Calculated properties

According to binary-encounter-Bethe (BEB) theory on G0W0 levels//ωB97X-D3(BJ), gaseous AgI (name: silver monoiodide) (remark: not checked against measurements) has a total electron ionization (EI) cross-section maximum of 11.8 Å² and an electron ionization (EI) cross-section peak energy of 59 eV.
According to DFT (LDA), (Li, Al) co-doped layered hexagonal ZnO with 25% Li and 25% Al on the cation sites, layers held flat (stress-free, one quasi-random Zn24Li12Al12O48 cell) (remark: not checked against measurements) has a unit-cell edge length a of 3.346 Å and a c lattice parameter of 4.163 Å.
According to RPBE on r2SCAN geometries, Ir on B's site in TiB2 in P6/mmm (rich limits set by the pure elements or spontaneous vacancies, ignoring other compounds) (remark: not checked against measurements; may not be converged with the cell's size) has a solution energy of Ir under Ti-rich conditions, relative to bulk Ir of 4.52 eV and a solution energy of Ir under B-rich conditions, relative to bulk Ir of 6.07 eV.
According to r2SCAN ΔSCF on HSE06 geometries, a Si atom (bonded to 1 O at 1.62 Å, 1 F at 1.66 Å and 2 Si at 2.31 to 2.35 Å; bonded to the added F; 1.1 Å into the Si from the interface) at a regular Si-Si bond with added F (charge +1; 0.9 Å into the Si from the interface) in a stack of Si4O5N2/Si(001) interface (remark: atoms' shifts narrowly missed their lab check; one small model of the interface; the frozen core made Si's shifts 12% too large in test molecules) has a ΔE_B(Si 2p) relative to the same atom in the defect-free system of 1.50 eV.
At the HSE06-D3(BJ)//r2SCAN+rVV10 level, the reaction SiH(NMe2)3 → SiH(NMe2)2* + NMe2* (dissociative adsorption) on bare (101) surface of anatase TiO2 (1.16 nm² cell) shows a theoretical pre-reaction bandgap of the thin slab with surface states included of 4.04 eV, an ε_HOMO of the starting slab relative to the vacuum level of -8.58 eV, a lowest unoccupied energy level of the starting slab with respect to vacuum of -4.55 eV, a theoretical E_gap (thin slab, incl. surface states, TS) of 1.53 eV and a theoretical electronic gap of the thin slab model with its surface states after reaction and before any product desorbs of 2.19 eV.
At the optB88-vdW//rev-vdW-DF2 level, the reaction Co(tmeda)Cl2* → Co(CH3N(CH3)CH2CHN(CH3)CH3)Cl2* + H* on Co/Si-terminated CoSi2(110) (tmeda: tetramethylethylenediamine) (remark: the same calculation in rev-vdW-DF2 missed its lab check; a much lower path may exist; further bonds break past the saddle) shows an energy barrier for the surface reaction from the adsorbed initial state of 1.14 eV and an E_TS relative to the gas-phase reactant of -1.29 eV.
According to HSE06 on r2SCAN geometries, zinc interstitial at the Sb-core 30-degree Shockley partial in AlSb (aluminum antimonide) in F-43m (Burgers vector 1/6⟨112⟩, line along ⟨110⟩, glide plane (111), core structure: glide set, with its core atoms paired along the line, one defect per 17.5 Å of line) (remark: not checked against measurements) has a most stable charge state at the dislocation core with the Fermi level at mid-gap of 0.00 e, a ground-state charge of the defect in bulk material away from the dislocation, E_F at the middle of the band gap of 0.00 e, an ε(+2/+1) − E_VBM in the bulk of 0.38 eV and an ε(+1/0) − E_VBM in the bulk of 0.61 eV.
At the r2SCAN+rVV10 level, the reaction Ta-N + H2 → Ta-H + H-N of one molecule with one Ta-N bond in Ta3N5 (amorphous) (at one 2.18 Å bond picked as typical, with the attacked Ta bonded to 6 N, and the leaving N to 3 Ta at angles of 92° and 95° to the bond) (remark: not checked against measurements; a learned potential made the glass; the search is unsure in glasses with a metal) shows an E(pre-reaction complex) − E(empty glass) − E(free molecule) of 1.39 eV.